Crystal  System  Method  Remark  Zero-point correction to the forward barrier (with hydrogen) [eV]  Zero-point correction to the forward barrier (with deuterium) [eV]  Zero-point correction to the reverse barrier (with hydrogen) [eV]  Zero-point correction to the reverse barrier (with deuterium) [eV]  Zero-point correction to the reaction energy (with hydrogen) [eV]  Zero-point correction to the reaction energy (with deuterium) [eV]
an O vacancy near the interface of orthorhombic HfO2(100) on amorphous Al2O3  0.7 Å into the amorphous Al2O3 from interface 1, total charge 0, reaction: the O vacancy + H2 → 2 H on its cations  DFT (r2SCAN)  one path at one site in one model; may include a change elsewhere in the stack; only H's modes are counted, with one too many at the saddle; not checked against measurements  -0.050  -0.035  -0.062  -0.044  0.012  0.008